r2SCAN+rVV10 predicts that a short-circuited Ru(0001)/HfO₂(001)/Ru(0001) capacitor with a monoclinic (P21/c) film (8 cation planes thick, clamped to the polar phase's lattice, twofold axis a along the polar phase's long axis, hcp Ru strained to fit the film, abrupt single-domain model, planes counted from an interface, mean of both sides) (remark: not checked against measurements; the electrode is strained by up to 6.4%) has a mean QTAIM charge of the cations in cation plane 1 of 2.48 e, a mean QTAIM charge of the cations in cation plane 2 of 2.64 e, a mean QTAIM charge of the cations in cation plane 3 of 2.64 e and a mean QTAIM charge of the cations in cation plane 4 of 2.64 e.